DFT results

monoclinic GeSiTi [No. 15], +1% uniaxial strain along [001] by MACE-MPA-0 (machine-learned potential) => cell volume per atom 15.1 Å3/atom
rhombohedral BNbSiZr [No. 160] by DFT (PBE) => cell volume per atom 15.7 Å3/atom
tetragonal GaGeS4Sb [No. 119] by PET-OMAD-S (machine-learned potential) => cell volume per atom 20.2 Å3/atom
tetragonal CoFe2Pd [No. 123], -0.8% uniaxial strain along [100] by DFT (PBE) => cell volume per atom 12.7 Å3/atom
PbCdSSe [P3m1], +1% uniaxial strain along [11-20] by DFT (PBEsol) => cell volume per atom 24.6 Å3/atom
hexagonal CoNb3S6 [No. 182], +3% biaxial strain in the (0001) plane by GFN1-xTB (tight binding) => cell volume per atom 15.8 Å3/atom
orthorhombic ordered W0.75Mo0.25S2 [No. 44], -3% biaxial strain in the (010) plane by PBE+D3(BJ) => cell volume per atom 16.5 Å3/atom
monoclinic MnNi3O4 [No. 10] by SevenNet-l3i5 (machine-learned potential) => cell volume per atom 9.9 Å3/atom
Gd2Al3Ge4 [Cmce] by PBE+U => cell volume per atom 19.9 Å3/atom
YGa3N4 [Pmmm] by PET-OMat-S (machine-learned potential) => cell volume per atom 11.2 Å3/atom
rhombohedral C2Hf5N3 [No. 166] by SevenNet-l3i5 (machine-learned potential) => cell volume per atom 12.1 Å3/atom
monoclinic ordered Sn0.75Ge0.25Se2 [No. 10] by rev-vdW-DF2 => cell volume per atom 25.4 Å3/atom